Formula & Space group & Functional & Total magnetic moment per atom [μ_B/atom] & lab value \\
\hline
cubic LuRuRhSn & F-43m & DFT (r2SCAN) & 0.00 & - \\
hexagonal KTaS3 & P6_3mc & r2SCAN+rVV10 & 0.00 & - \\
cubic KTl2YF6 & Fm-3m & DFT (r2SCAN) & 0.00 & - \\
tetragonal Cd2AsCl & P-4m2 & DFT (r2SCAN) & 0.00 & - \\
cubic Ni3Ga & Fm-3m & DFT (r2SCAN) & 0.00 & Ni3Ga (Pm-3m): saturation moment per atom = 0.029 μB (doped with 0.1 at.% Fe; printed per Fe atom, magnetization) \\
PdBe3 & P63/mmc & DFT (r2SCAN) & 0.00 & - \\
rhombohedral PtAl2O4H & R-3m & DFT-PBE & 0.00 & - \\
tetragonal Li5BO4 & I4_1/amd & r2SCAN+rVV10 & 0.00 & - \\